Computed values

Ta2Rh3Pt3 [Pmmm, no. 47] by r²SCAN => electrons per atom (filled shells, Ta 5d) 3.7, band centre from the Fermi level (filled shells, Ta 5d) -3.92 eV, electrons per atom (filled shells, Rh 4d) 8.3, band centre from the Fermi level (filled shells, Rh 4d) -3.11 eV, electrons per atom (filled shells, Pt 5d) 8.9, band centre from the Fermi level (filled shells, Pt 5d) -4.27 eV
BaPtAuSb2 [P2_1/m, no. 11] by r²SCAN+rVV10 => plasma frequency 3.97 eV, rms Fermi velocity 6.86 ×10⁵ m/s, resistivity times mean free path 22.9 ×10⁻¹⁶ Ω m², lowest plasma frequency 2.86 eV, highest plasma frequency 4.56 eV, resistivity times mean free path along best axis 17.7 ×10⁻¹⁶ Ω m²
TlYS2 [R-3m, no. 166] by r²SCAN+rVV10 => mean Bader basin volume (Tl) 29.3 Å³, mean Bader basin volume (Y) 14.5 Å³, mean Bader basin volume (S) 29.6 Å³
TlMn2In2Cl7 [C2/m, no. 12] by r²SCAN+U+rVV10 => electron mass (at 4° from a) 0.40 m_e, electron mass (along b) 0.55 m_e, electron mass (at 4° from the normal to the ab plane) 2.6 m_e
Lu6CoBr10 [P-1, no. 2] by r²SCAN+rVV10 => calculated least direct gap 0.29 eV
Sc5Mg2Ir2Au [P4/mbm] by r²SCAN => energy of formation -0.63 eV per atom
CsCuVCl6 [C2, no. 5] by r²SCAN+U+rVV10 shifted to the HSE06 gap => calculated onset above band gap 0.08 eV, onset of direct absorption at 10 per μm 4.05 eV, direct absorption at 589 nm 0.00 per μm, efficiency of an ideal solar cell 0.5 μm thick by direct absorption 8.8 %
C16H12ClFO2S [P-1, no. 2] by HSE => calculated band gap 3.44 eV